Simulation summary

the gas-phase dissociative electron attachment e⁻ + Mo(MeCp) → Mo⁻ + MeCp by r²SCAN-D4//ωB97X-D3(BJ) (remark: not checked against measurements) -> thermochemical onset at 0 K 1.65 eV
SiCl₄ on MnP-type RhSi(011), Si-terminated, in the b < a < c axis setting by detailed balance with unit sticking on optB88-vdW//rev-vdW-DF2 (remark: the same calculation in rev-vdW-DF2 missed its lab check on binding energies) -> log10 k_des(200 °C) in s⁻¹ 10.4, log10 k_des(300 °C) in s⁻¹ 11.2, log10 k_des(400 °C) in s⁻¹ 11.7
InGaZnO4 (P2/m), vacancy of O next to interstitial H, with its cations ordered, on the O site with 3 In + 1 Zn neighbours at a mean 2.12 Å, net spin 1 μB at charge +2 and 0 μB at charge +1, in a metastable form at charge +1 by HSE06 + one-dimensional multiphonon theory (remark: one charge is never the lowest (negative U); the pair isn't bound at some charges; one vibration describes it poorly; near or past the s-wave limit, so it only shows fast capture; such values missed their lab check badly, and real capture can be far faster) -> direct multiphonon electron capture cross-section at 300 K, charge state +2 1.4e-11 cm², direct multiphonon electron capture cross-section at 150 K, charge state +2 3.2e-11 cm², direct multiphonon electron capture cross-section at 450 K, charge state +2 8.6e-12 cm², electron capture coefficient C_n at 300 K by direct multiphonon capture, initial charge state +2 0.00034 cm³/s, local Arrhenius activation energy of the electron-capture cross-section σ_n at about 300 K, trap charge +2 before capture -0.03 eV
amorphous HfO₂ with 6.7×10¹⁴ OH/cm², reaction [C6H5N]H* + Hf(NMe2)4 → [C6H5N]Hf(NMe2)3* + HNMe2 (Hf(NMe2)4 = tetrakis(dimethylamido)hafnium) at a full inhibitor layer of aniline (bound by aniline + OH* → C6H6N* + H2O; 4.2 per nm²), 1.19 nm² slab cell, gas phase at 10 Pa by transition-state theory on rev-vdW-DF2//r²SCAN+rVV10 (remark: not checked against measurements; a higher saddle may lie on the way; an unconfirmed saddle; one patch of a glass that a learned potential made; with estimated vibrations) -> log10 of the net rate per site in s⁻¹ at 150 °C, for this reaction in the absence of competing ones -20.8, log10 of the net rate per site in s⁻¹ at 250 °C, for this reaction in the absence of competing ones -18.0, log10 of the net rate per site in s⁻¹ at 350 °C, for this reaction in the absence of competing ones -16.1
amorphous Al₂O₃ with 7.2×10¹⁴ OH/cm², reaction [C6H5O]* + MoCl5 → Cl* + [C6H5O]MoCl4 at a full inhibitor layer of phenol (bound by phenol + OH* → C6H5O* + H2O; 3.6 per nm²), in-plane cell area 1.11 nm² by HSE06-D3(BJ)//r²SCAN+rVV10 (remark: not checked against measurements; one patch of a glass that a learned potential made; the slab has a lower form) -> ΔE_rxn (separated reactants → separated products) 0.48 eV
AlCl(a) → Al(a) + Cl(a) dissociation step on the Cu(111) facet by rev-vdW-DF2 (remark: this method missed its lab check) -> E_TS − E_IS, with the adsorbed reactant as initial state 0.94 eV, energy of the activated complex relative to the reactant in the gas phase -1.19 eV
gas-phase ion-pair formation e⁻ + SiH3(NsBu2) → SiH3⁻ + NsBu2⁺ (rearranged) + e⁻ by PBE0-D3(BJ)//ωB97X-D3(BJ) (remark: not checked against measurements) -> thermochemical onset at 0 K 6.72 eV
zincblende zinc monoselenide, H at an interstitial site (Hᵢ), ground-state configuration in each charge state by hybrid DFT (HSE06) (remark: it may have changed its form; not checked against measurements) -> E_f(ε) − E_f(0) for charge state q = +1 with E_F at the VBM, biaxial strain ε = -2% in the (001) plane, most favorable orientation 146 meV
CH4 adsorbed on a free monolayer of h-BN, coverage 0.74 per nm², intact by r²SCAN+rVV10 -> shortest nonbonded distance from C of the adsorbed species to N of the substrate surface 3.35 angstrom, maximum change in C–H bond length upon adsorption 0.002 angstrom
HfSiO4 (I41/amd), B on O's site by hybrid DFT (HSE06) (remark: a further charge may be stable) -> highest stable charge q 5 e, lowest charge state that is stable -3 e
molybdenum (Im-3m, no. 229), lattice vacancy (VMo) by r²SCAN + defect scattering theory -> residual resistivity per atomic percent in the dilute limit 5.91 μΩ cm per at.%
Si(111), with one H on each top Si atom, etch step (*Si)3SiH + F(g) → (*Si)3Si• + HF(g) (F• taking H), 1.15 nm² cell by RPBE//r²SCAN+rVV10 (remark: not checked against measurements) -> ΔE (separated reactants → separated products) -2.60 eV, reaction energy before product desorption (relative to isolated reactants) -2.63 eV, E_des of the gaseous product 0.03 eV